First-principles data

Within HSE06 on r²SCAN geometries, a Zn atom (bonded to 4 O; to 5 O without the defect; 3.63 Å from the defect) at interstitial H (charge -1; as H on metal; nearest metals In at 1.7 Å, Ga at 2.9 Å, In at 2.9 Å, Ga at 3.4 Å and Ga at 3.5 Å) in amorphous InGaZnO4 of low density (5.53 g/cm³) (remark: such values missed their lab check; a learned potential made the glass; usually not the lowest form at this charge; includes a lasting rearrangement of the glass) is found to have a quadrupole coupling C_Q of ⁶⁷Zn of -17.6 MHz.